First-principles data

H/Ge(100)-(2×1) at one H per dimer atom, reaction Ge-H* + Ge2H6 → Ge-GeH2(GeH3)* + H2, 1.28 nm² surface unit cell, gas-phase pressure of 10 Pa
functional: transition-state theory on r²SCAN+rVV10
remark: not checked against measurements
log10 of the frequency factor for desorption of the gaseous product in s⁻¹ at 250 °C: 11.0
log10 of the desorption rate constant of the gaseous product in s⁻¹ at 250 °C: 11.7

amorphous Si3N4 with 4.3 NH2 and 4.3 NH per nm², reaction N-H* + SiH4 → N-SiH3* + H2, 1.16 nm² cell, gas at 10 Pa
functional: transition-state theory on r²SCAN+rVV10
remark: not checked against measurements; its edge-sharing tetrahedra may be unusually reactive; one patch of a glass that a learned potential made; the slab has a lower form
log10 of the frequency factor for desorption of the gaseous product in s⁻¹ at 250 °C: 12.6
log10 of the desorption rate constant of the gaseous product in s⁻¹ at 250 °C: 12.7